Calculated properties

1. amorphous SiO2 with 4.1 OH per nm², reaction O-H* + Ru(chd)(CO)3 → O-Ru(CO)3(chd·H)* (Ru(chd)(CO)3 = tricarbonyl(1,3-cyclohexadiene)ruthenium) at a full inhibitor layer of bis(dimethylamino)dimethylsilane (bound by SiMe2(NMe2)2 + H* → SiC4H12N* + C2H7N; 2.1 per nm²), less one molecule per cell,, 1.45 nm² cell: r2SCAN+rVV10 (remark: not checked against measurements; an unconfirmed saddle; one patch of a glass that a learned potential made; the reference layer relaxed to a lower form; the slab has a lower form) E_TS − E(separated reactants) 0.66 eV, E_a from the adsorbed state 1.37 eV, transition-state energy difference between the inhibited and uninhibited surfaces (inhibited − uninhibited, each at its best site) 0.75 eV